First-principles data

| Formula | Space group | System | Method | Remark | Result |
|---|---|---|---|---|---|
| α′-Ag3In | Pm-3m | Y substituting for Ag, 1 in 24 | hybrid DFT (HSE06) | - | density of states within about 0.4 eV of the Fermi energy 0.288 states/eV per atom |
| C2 Cl1 Cs1 N2 Ni1 | No. 139 | neutral Cs vacancy defect, 28-atom supercell | hybrid DFT (HSE06) | doubtful: the run may have ended in a false, metastable or unconverged electronic or spin state | calculated largest energy gap near the Fermi level 2.230 eV |
| Fe3 Sb2 Ti2 | No. 160 | - | PBE0 | - | calculated largest energy gap near the Fermi level 2.437 eV; calculated occupied-unoccupied gap 2.437 eV |
| Au2 Ni1 Pd6 Sn6 | No. 156 | In substituting for Sn (site 4 of 6), substitution level 1/18 | hybrid DFT (HSE06) | - | substitution energy -0.17 eV |
| Ni1 Rh1 Ta3 V3 | No. 146 | - | RPA@r²SCAN | - | enthalpy of formation -0.20 eV atom⁻¹ |
| Ti3FeAl3Si2 | P31m | Ni substituting for Si, 1 in 6 | DFT-LDA | - | density of states within about 0.4 eV of the Fermi energy 0.679 states/eV per atom |
| RuRh2Co | R-3m | (11-20) surface, 7.9 Å film | DFT (r2SCAN) | doubtful | density of states within about 0.2 eV of the Fermi energy 1.159 states/eV per atom; spin polarization near E_F -12.80 %; largest on-site spin moment 2.180 μ_B |
| eta-Fe₅Si₃ | - | Li substituting for Si, substitution level 1/12 | hybrid DFT (HSE06) | - | density of states within about 0.4 eV of the Fermi energy 0.259 states/eV per atom; spin polarization near E_F -28.33 %; net spin magnetization integrated over the cell 46.74 μ_B; largest on-site spin moment 3.109 μ_B |
| Ga6 La1 Pt4 | No. 187 | - | DFT-LDA | - | density of states within about 0.4 eV of the Fermi energy 0.388 states/eV per atom |
| Pt3Ni4Al7 | P4/mmm | - | N12 | - | density of states within about 0.4 eV of the Fermi energy 0.396 states/eV per atom |
| Co2 La3 Sn7 | No. 10 | Zn substituting for Co, substitution level 1/4 | DFT (PBEsol) | - | substitution energy 0.42 eV |
| Ga9 La3 Mg2 | No. 12 | neutral La-on-Ga antisite (12-fold site), 28 atoms per supercell, pure elements as reference | DFT (r2SCAN) | - | ΔE_f 1.14 eV |
| Bi1 Ge1 Na1 Te3 (112̄0) | No. 156 | thickness t = 4.3 Å | DFT (PBEsol) | - | ionization potential 4.61 eV |
| chalcopyrite magnesium silicon arsenide | - | Mn substituting for Mg, substitution level 1/10 | TM | - | net spin magnetization integrated over the cell 5.001 μ_B; largest on-site spin moment 4.179 μ_B |
| potassium hexabromoosmate (110) | No. 12 | thickness t = 11.7 Å | DFT (r2SCAN) | - | ionization potential 5.46 eV |
| Hg2 Se1 Te1 | No. 115 | Sb substituting for Se, substitution level 1/8 | hybrid DFT (HSE06) | - | calculated occupied-unoccupied gap 0.000 eV |
| Co2 Nb1 Sc1 (110) | No. 123 | thickness t = 6.4 Å | DFT (r2SCAN) | doubtful | work function 3.95 eV |
| SrPdNiGa5 | Imm2 | (010) surface, 10.7 Å film | DFT-LDA | - | density of states within about 0.2 eV of the Fermi energy 0.489 states/eV per atom |
| Bi1 Br4 Te2 | No. 2 | - | HISS+SOC | - | calculated E_g^dir 1.639 eV |
| Hf1 Ru3 Sc2 (101) | No. 123 | thickness t = 6.0 Å | DFT (r2SCAN) | - | work function 3.55 eV |
| RuCuAl6 | P2/m | neutral Cu vacancy, 32-atom cell, from the pure elements | DFT (r2SCAN) | - | ΔE_f 0.86 eV |
| Bi3 S6 Sb1 | No. 36 | - | hybrid DFT (HSE06) | - | lattice parameter a 10.97 Å; unit cell dimension b 14.19 Å; unit-cell parameter c 6.983 Å; density 5.752 g/cm^3; average nearest-neighbor distance ⟨d_NN⟩ 2.588 Å; shortest interatomic contact 2.456 Å |
| La1 O6 Pt1 Sb1 | No. 149 | neutral Pt vacancy defect, 54-atom supercell | vdW-DF | - | net spin magnetization integrated over the cell 1.994 μ_B; largest on-site spin moment 0.348 μ_B |
| Cd1 O8 Sc4 Zn1 | No. 216 | - | AM05+U | - | calculated largest energy gap near the Fermi level 3.138 eV; calculated occupied-unoccupied gap 3.138 eV |